Computed values

formula; symmetry; method; remark; computed bandgap energy [eV]
CsKMgSnS4; I222; HSE; -; 3.61
MgGdAg; P-62m; LDA (VWN); not the ground state; 0.00